Q: What does PBEsol+DMFT at 600 K with a fixed double counting, paramagnetic give for NiSi2 in Fm-3m (double counting: fixed, kelvin: 600)?
A: The paramagnet's gap by DMFT is 0.0 eV, the mass enhancement by DMFT is 1.1, the electronic heat capacity coefficient γ by DMFT, per formula unit is 2.1 mJ/(mol K²), the paramagnet's largest lasting local moment along one axis by DMFT is 0.0 μB and the largest instantaneous local moment along one axis by DMFT is 0.98 μB.

Q: What does PBE give for ZrCoGa in Pnma?
A: The net magnetic moment is 0.00 μB per atom.

Task: estimate the a learned potential, harmonic, on a structure that the potential relaxed and DFT didn't result for Ca4Al6O13 in I-43m.
Answer: lowest optical phonon at Γ (negative if imaginary) by a learned potential 66 cm⁻¹, highest phonon at Γ without the LO shift by a learned potential 881 cm⁻¹, lowest phonon among the waves that double the cell (negative if imaginary) by a learned potential 77 cm⁻¹, most imaginary phonon (negative, or 0 if there is none) by a learned potential 0 cm⁻¹, top of the phonon spectrum by a learned potential 924 cm⁻¹ and mean phonon frequency by a learned potential 437 cm⁻¹

Q: What does vdW-DF-cx give for 1T-palladium ditelluride?
A: The calculated band gap of a free layer is 0.16 eV.

Task: estimate the r2SCAN+rVV10 result for CdPbPo2 in P212121, #19.
Answer: volume 35.2 Å³ per atom

Task: estimate the HSEsol result for HfIBr2 in Amm2.
Answer: volume 35.8 Å³ per atom

Q: What does r2SCANh give for Be2GeSiN4 in I-4, #82?
A: The formation energy is -1.09 eV per atom.

Q: What does HSE06 give for CsPaS3 in P63/mmc, #194?
A: The calculated band gap is 2.16 eV.